Calculated properties

compound	symmetry	method	remark	enthalpy of mixing ΔH_mix from the Immm end members Fe₅Al₆ and Cr₅Al₆ [meV per atom]
Cr₄FeAl₆	Immm	mBEEF	not the ground state; doubtful: it includes the strain energy of another functional's geometry	-4.317